Simulation summary

rev-vdW-DF2 gives Al(N(CH3)2)I2* → Al(N(CH3)2)I* + I* on the Al/Sc-terminated Al3Sc(111) surface (remark: this method puts whole depositions too far uphill) a ΔEr (each adsorbed species calculated separately) of -0.12 eV.

HSE06 ΔSCF on r2SCAN+rVV10 geometries gives a Ru atom (in a molecule with no bond to the surface; bonded to 10 C) of intact adsorbed (2,4-dimethylpentadienyl)(ethylcyclopentadienyl)ruthenium on amorphous SiO2 with a surface OH density of 4.1 nm⁻² (areal coverage of 0.69 per square nanometer) (remark: not checked against measurements; one small patch, and a learned potential made the glass; the surface is metastable, as it has a lower form; less sure for a transition metal in a compound) a core-level Ru 3d5/2 binding-energy shift (relative to Ru bonded to 10 C in gaseous Ru(EtCp)(dmpd)) of 0.26 eV.

hybrid DFT (HSE06) gives interstitial Al in HfSiO4 (I41/amd) (remark: a lower state may be missing; the guest may have taken a host atom's site; the carriers may be the host's own; a charge may not be stable; the host's gap may be too narrow; this method missed its lab check) a (1-/3-) thermodynamic transition level above the valence band edge of 6.60 eV and a (1-/3-) thermodynamic transition level below the conduction band edge of 0.61 eV.

PBE0-D3(BJ)//ωB97X-D3(BJ) predicts that gaseous IrCp(C2Me2) (name: (2-butyne)(cyclopentadienyl)iridium) (remark: not checked against measurements) has an ionization energy without geometry relaxation of 7.49 eV, an IE_ad of 7.09 eV, an EA_adiab of -0.06 eV and a VDE of the anion of 0.21 eV.